- amorphous In-Ga-Zn oxide (In:Ga:Zn = 5:1:3), O atom (bonded to 2 In, 1 Ga and 1 Zn; 2.59 Å from the defect) at an O vacancy holding two H (charge 0; as two H on metals; the missing O was bonded to 2 In, 1 Ga and 1 Zn; nearest metals Zn at 2.1 Å, Ga at 2.1 Å, In at 2.2 Å, In at 2.3 Å and In at 3.4 Å): r2SCAN meta-GGA (remark: not checked against measurements; a learned potential made the glass; with the core hole its sign may differ) initial-state contribution to the O 1s binding energy shift from the average over O atoms in the defect-free film -0.15 eV, initial-state ΔBE(O 1s) vs. the same atom without the defect -0.20 eV
- In2O3 with an amorphous structure, O atom (bonded to 4 In; 3.71 Å from the defect) at an O vacancy holding one H (charge -1; as H on metal; the missing O was bonded to 3 In; nearest metals In at 1.7 Å, In at 1.9 Å, In at 2.2 Å, In at 3.3 Å and In at 3.7 Å): r2SCAN meta-GGA (remark: not checked against measurements; a learned potential made the glass; the structure isn't a minimum in HSE06; it may ionize in a larger cell; metals trap two of the electrons, and in HSE06 such forms are almost never as stable as charge +1; without the cell's charged background, about 0.2 eV higher per unit of positive charge; with the core hole its sign may differ) initial-state contribution to the O 1s binding energy shift from the average over O atoms in the defect-free film 0.41 eV, initial-state ΔBE(O 1s) vs. the same atom without the defect 0.09 eV
- Ga-Zn-O in the amorphous phase (Ga:Zn at. ratio 1:1), O atom (of a hydroxyl; neighbours Zn at 1.96 Å (which has 4 O), Zn at 2.04 Å (4 O), Zn at 2.12 Å (4 O); H at 0.979 Å; 0.98 Å from the defect) at interstitial H (charge +1; as a hydroxyl; nearest metals Zn at 2.4 Å, Zn at 2.4 Å, Zn at 2.6 Å, Ga at 2.7 Å and Zn at 2.7 Å): r2SCAN meta-GGA (remark: not checked against measurements; a learned potential made the glass; includes a lasting rearrangement of the glass; without the cell's charged background, about 0.2 eV higher per unit of positive charge; with the core hole its sign may differ) initial-state contribution to the O 1s binding energy shift from the average over O atoms in the defect-free film 0.90 eV, initial-state ΔBE(O 1s) vs. the same atom without the defect 0.58 eV
- Ga-Zn-O in the amorphous phase (Ga:Zn at. ratio 2:1), O atom (bonded to 1 Ga and 2 Zn; 2.96 Å from the defect) at interstitial H (charge -1; as a hydroxyl; nearest metals Ga at 2.5 Å, Zn at 2.6 Å, Ga at 2.7 Å, Zn at 2.7 Å and Zn at 2.9 Å): r2SCAN meta-GGA (remark: not checked against measurements; a learned potential made the glass; metals trap two of the electrons; includes a lasting rearrangement of the glass; without the cell's charged background, about 0.2 eV higher per unit of positive charge; with the core hole its sign may differ) initial-state contribution to the O 1s binding energy shift from the average over O atoms in the defect-free film -0.44 eV, initial-state ΔBE(O 1s) vs. the same atom without the defect -0.01 eV
- amorphous In-Zn oxide (In:Zn = 1:5), O atom (bonded to 1 In and 3 Zn; 3.32 Å from the defect) at an O vacancy holding two H (charge +2; as one H on metal and a hydroxyl; the missing O was bonded to 4 Zn; nearest metals Zn at 1.7 Å, Zn at 2.0 Å, Zn at 2.2 Å, Zn at 2.6 Å and In at 3.1 Å): r2SCAN meta-GGA (remark: not checked against measurements; a learned potential made the glass; includes a lasting rearrangement of the glass; without the cell's charged background, about 0.2 eV higher per unit of positive charge; with the core hole its sign may differ) initial-state contribution to the O 1s binding energy shift from the average over O atoms in the defect-free film 0.52 eV, initial-state ΔBE(O 1s) vs. the same atom without the defect -0.10 eV
- amorphous InGaZnO_x (In/Ga/Zn molar ratio 1/3/6), O atom (bonded to 1 Ga and 2 Zn; 3.59 Å from the defect) at an O vacancy holding one H (charge -1; as H on metal; the missing O was bonded to 1 Ga and 3 Zn; nearest metals Ga at 1.8 Å, Zn at 2.0 Å, Zn at 2.0 Å, Zn at 2.6 Å and In at 3.3 Å): r2SCAN meta-GGA (remark: not checked against measurements; a learned potential made the glass; it may ionize in a larger cell; metals trap two of the electrons, and in HSE06 such forms are almost never as stable as charge +1; without the cell's charged background, about 0.2 eV higher per unit of positive charge; with the core hole its sign may differ) initial-state contribution to the O 1s binding energy shift from the average over O atoms in the defect-free film -0.15 eV, initial-state ΔBE(O 1s) vs. the same atom without the defect -0.01 eV
- In-Ga-O in the amorphous phase (In:Ga at. ratio 1:2), O atom (bonded to 2 In and 1 Ga; 3.77 Å from the defect) at interstitial H (charge +1; as a hydroxyl; nearest metals Ga at 2.4 Å, Ga at 2.5 Å, In at 2.5 Å, Ga at 2.6 Å and In at 2.8 Å): r2SCAN meta-GGA (remark: not checked against measurements; a learned potential made the glass; without the cell's charged background, about 0.2 eV higher per unit of positive charge; with the core hole its sign may differ) initial-state contribution to the O 1s binding energy shift from the average over O atoms in the defect-free film -0.18 eV, initial-state ΔBE(O 1s) vs. the same atom without the defect 0.10 eV
- In-Ga-O in the amorphous phase (In:Ga at. ratio 2:1), O atom (bonded to 2 In and 1 Ga; 3.75 Å from the defect) at interstitial H (charge +1; as a hydroxyl; nearest metals In at 2.4 Å, In at 2.4 Å, In at 2.7 Å, Ga at 2.7 Å and Ga at 2.9 Å): r2SCAN meta-GGA (remark: not checked against measurements; a learned potential made the glass; without the cell's charged background, about 0.2 eV higher per unit of positive charge; with the core hole its sign may differ) initial-state contribution to the O 1s binding energy shift from the average over O atoms in the defect-free film 0.19 eV, initial-state ΔBE(O 1s) vs. the same atom without the defect 0.11 eV
- Ga-Zn-O in the amorphous phase (Ga:Zn at. ratio 1:2), O atom (bonded to 2 Ga and 2 Zn; 3.83 Å from the defect) at an O vacancy (charge +2; the missing O was bonded to 1 Ga and 2 Zn; nearest metals Zn at 1.7 Å, Ga at 2.6 Å, Zn at 3.1 Å, Zn at 3.2 Å and Ga at 3.3 Å): r2SCAN meta-GGA (remark: not checked against measurements; a learned potential made the glass; without the cell's charged background, about 0.2 eV higher per unit of positive charge; with the core hole its sign may differ) initial-state contribution to the O 1s binding energy shift from the average over O atoms in the defect-free film 0.25 eV, initial-state ΔBE(O 1s) vs. the same atom without the defect -0.08 eV
- Ga-Zn-O in the amorphous phase (Ga:Zn at. ratio 5:1), O atom (bonded to 2 Ga and 1 Zn; 3.35 Å from the defect) at an O vacancy (charge +2; the missing O was bonded to 2 Ga and 1 Zn; nearest metals Zn at 2.2 Å, Ga at 2.4 Å, Ga at 2.9 Å, Zn at 3.3 Å and Ga at 3.3 Å): r2SCAN meta-GGA (remark: not checked against measurements; a learned potential made the glass; includes a lasting rearrangement of the glass; without the cell's charged background, about 0.2 eV higher per unit of positive charge; with the core hole its sign may differ) initial-state contribution to the O 1s binding energy shift from the average over O atoms in the defect-free film -0.01 eV, initial-state ΔBE(O 1s) vs. the same atom without the defect 0.41 eV
- Ga2O3 with an amorphous structure, O atom (bonded to 3 Ga; 2.96 Å from the defect) at interstitial H (charge -1; as a hydroxyl; nearest metals Ga at 2.3 Å, Ga at 2.5 Å, Ga at 2.7 Å, Ga at 2.8 Å and Ga at 3.0 Å): r2SCAN meta-GGA (remark: not checked against measurements; a learned potential made the glass; metals trap two of the electrons; includes a lasting rearrangement of the glass; without the cell's charged background, about 0.2 eV higher per unit of positive charge; with the core hole its sign may differ) initial-state contribution to the O 1s binding energy shift from the average over O atoms in the defect-free film -0.11 eV, initial-state ΔBE(O 1s) vs. the same atom without the defect -0.20 eV
- amorphous InGaZnO_x (In/Ga/Zn molar ratio 10/1/1), O atom (bonded to 2 In and 1 Zn; 3.99 Å from the defect) at an O vacancy holding one H (charge -1; as H on metal; the missing O was bonded to 4 In; nearest metals In at 1.7 Å, In at 1.9 Å, In at 2.6 Å, In at 2.6 Å and In at 4.0 Å): r2SCAN meta-GGA (remark: not checked against measurements; a learned potential made the glass; it may ionize in a larger cell; metals trap two of the electrons, and in HSE06 such forms are almost never as stable as charge +1; without the cell's charged background, about 0.2 eV higher per unit of positive charge; with the core hole its sign may differ) initial-state contribution to the O 1s binding energy shift from the average over O atoms in the defect-free film 0.03 eV, initial-state ΔBE(O 1s) vs. the same atom without the defect 0.01 eV
- In-Zn-O in the amorphous phase (In:Zn at. ratio 2:1), O atom (bonded to 3 In; to 4 In without the defect; 3.48 Å from the defect) at an O vacancy holding one H (charge -1; as H on metal; the missing O was bonded to 2 In and 1 Zn; nearest metals In at 1.4 Å, In at 2.0 Å, Zn at 3.1 Å, Zn at 3.2 Å and In at 3.7 Å): r2SCAN meta-GGA (remark: not checked against measurements; a learned potential made the glass; metals trap two of the electrons, and in HSE06 such forms are almost never as stable as charge +1; includes a lasting rearrangement of the glass; without the cell's charged background, about 0.2 eV higher per unit of positive charge; with the core hole its sign may differ) initial-state contribution to the O 1s binding energy shift from the average over O atoms in the defect-free film -0.10 eV, initial-state ΔBE(O 1s) vs. the same atom without the defect -0.58 eV
- In-Zn-O in the amorphous phase (In:Zn at. ratio 1:3), O atom (neighbours Zn at 2.01 Å (which has 4 O), Zn at 2.05 Å (4 O), Zn at 2.06 Å (4 O), In at 2.18 Å (5 O)), defect-free, quenched sample 5: r2SCAN meta-GGA (remark: not checked against measurements; a learned potential made the glass) initial-state contribution to the O 1s binding energy shift from the average over O atoms in the defect-free film 0.24 eV
- amorphous In-Ga-Zn oxide (In:Ga:Zn = 3:2:1), O atom (bonded to 3 In and 1 Ga; 2.59 Å from the defect) at an O vacancy (charge +2; the missing O was bonded to 1 In, 2 Ga and 1 Zn; nearest metals In at 2.3 Å, Ga at 2.3 Å, Ga at 2.4 Å, Zn at 2.9 Å and Ga at 3.0 Å): r2SCAN meta-GGA (remark: not checked against measurements; a learned potential made the glass; without the cell's charged background, about 0.2 eV higher per unit of positive charge; with the core hole its sign may differ) initial-state contribution to the O 1s binding energy shift from the average over O atoms in the defect-free film 0.85 eV, initial-state ΔBE(O 1s) vs. the same atom without the defect 0.31 eV
- Ga-Zn-O in the amorphous phase (Ga:Zn at. ratio 1:5), O atom (bonded to 1 Ga and 2 Zn; 3.07 Å from the defect) at an O vacancy (charge +2; the missing O was bonded to 4 Zn; nearest metals Zn at 2.1 Å, Zn at 2.4 Å, Zn at 2.6 Å, Zn at 3.0 Å and Ga at 3.2 Å): r2SCAN meta-GGA (remark: not checked against measurements; a learned potential made the glass; includes a lasting rearrangement of the glass; without the cell's charged background, about 0.2 eV higher per unit of positive charge; with the core hole its sign may differ) initial-state contribution to the O 1s binding energy shift from the average over O atoms in the defect-free film -0.15 eV, initial-state ΔBE(O 1s) vs. the same atom without the defect 0.16 eV
- amorphous InGaZnO_x (In/Ga/Zn molar ratio 5/1/6), O atom (bonded to 1 In, 1 Ga and 1 Zn; 3.06 Å from the defect) at interstitial H (charge -1; as a hydroxyl; nearest metals Zn at 2.6 Å, In at 2.7 Å, Ga at 2.8 Å, Zn at 2.8 Å and In at 2.8 Å): r2SCAN meta-GGA (remark: not checked against measurements; a learned potential made the glass; it may ionize in a larger cell; metals trap two of the electrons, and in HSE06 such forms are almost never as stable as charge +1; without the cell's charged background, about 0.2 eV higher per unit of positive charge; with the core hole its sign may differ) initial-state contribution to the O 1s binding energy shift from the average over O atoms in the defect-free film -0.19 eV, initial-state ΔBE(O 1s) vs. the same atom without the defect 0.01 eV
- amorphous In-Ga-Zn oxide (In:Ga:Zn = 3:1:1), O atom (bonded to 3 In; 3.35 Å from the defect) at an O vacancy holding two H (charge +2; as one H on metal and a hydroxyl; the missing O was bonded to 3 In and 1 Zn; nearest metals In at 2.1 Å, In at 2.2 Å, Zn at 2.7 Å, In at 2.7 Å and Zn at 2.9 Å): r2SCAN meta-GGA (remark: not checked against measurements; a learned potential made the glass; without the cell's charged background, about 0.2 eV higher per unit of positive charge; with the core hole its sign may differ) initial-state contribution to the O 1s binding energy shift from the average over O atoms in the defect-free film -0.05 eV, initial-state ΔBE(O 1s) vs. the same atom without the defect 0.14 eV
- amorphous InGaZnO_x (In/Ga/Zn molar ratio 3/1/2), O atom (bonded to 2 In and 1 Zn; 2.32 Å from the defect) at interstitial H (charge +1; as a hydroxyl; nearest metals In at 2.4 Å, In at 2.4 Å, Ga at 2.4 Å, Zn at 2.6 Å and Zn at 3.2 Å): r2SCAN meta-GGA (remark: not checked against measurements; a learned potential made the glass; without the cell's charged background, about 0.2 eV higher per unit of positive charge; with the core hole its sign may differ) initial-state contribution to the O 1s binding energy shift from the average over O atoms in the defect-free film -0.40 eV, initial-state ΔBE(O 1s) vs. the same atom without the defect 0.10 eV
- amorphous In-Zn oxide (In:Zn = 1:2), O atom (bonded to 4 Zn; 2.93 Å from the defect) at an O vacancy holding two H (charge +2; as one H on metal and a hydroxyl; the missing O was bonded to 2 In and 2 Zn; nearest metals Zn at 1.9 Å, In at 2.4 Å, Zn at 2.7 Å, In at 2.7 Å and Zn at 3.1 Å): r2SCAN meta-GGA (remark: not checked against measurements; a learned potential made the glass; without the cell's charged background, about 0.2 eV higher per unit of positive charge; with the core hole its sign may differ) initial-state contribution to the O 1s binding energy shift from the average over O atoms in the defect-free film 0.30 eV, initial-state ΔBE(O 1s) vs. the same atom without the defect 0.05 eV
- amorphous InGaZnO4 with a low mass density of 4.75 g cm⁻³, O atom (bonded to 2 In, 1 Ga and 1 Zn; 3.62 Å from the defect) at an O vacancy (charge +2; the missing O was bonded to 3 In and 1 Ga; nearest metals In at 2.0 Å, In at 2.2 Å, Ga at 2.4 Å, In at 2.8 Å and Zn at 3.6 Å): r2SCAN meta-GGA (remark: not checked against measurements; a learned potential made the glass; includes a lasting rearrangement of the glass; without the cell's charged background, about 0.2 eV higher per unit of positive charge; with the core hole its sign may differ) initial-state contribution to the O 1s binding energy shift from the average over O atoms in the defect-free film 0.80 eV, initial-state ΔBE(O 1s) vs. the same atom without the defect 0.27 eV
- amorphous InGaZnO_x (In/Ga/Zn molar ratio 2/3/1), O atom (bonded to 2 In, 1 Ga and 1 Zn; 3.59 Å from the defect) at an O vacancy (charge +2; the missing O was bonded to 1 In and 2 Ga; nearest metals In at 1.9 Å, Ga at 2.5 Å, Ga at 2.6 Å, Ga at 3.0 Å and Ga at 3.3 Å): r2SCAN meta-GGA (remark: not checked against measurements; a learned potential made the glass; without the cell's charged background, about 0.2 eV higher per unit of positive charge; with the core hole its sign may differ) initial-state contribution to the O 1s binding energy shift from the average over O atoms in the defect-free film 0.13 eV, initial-state ΔBE(O 1s) vs. the same atom without the defect 0.29 eV